Calculated properties

When a C atom (in a molecule with no bond to the surface; bonded to 2 H, C and Ru) of intact adsorbed RuCpEt(CO)2 on amorphous SiO2 with 4.1 OH per nm² (coverage 0.69 per nm²) is calculated with r2SCAN ΔSCF on r2SCAN+rVV10 geometries (remark: its lab check passed, but had no case like this; one small patch, and a learned potential made the glass; the surface is metastable, as it has a lower form), the core-level C 1s binding energy (from the vacuum level of the adsorbate-free surface, calibrated to one measured line) is 288.84 eV.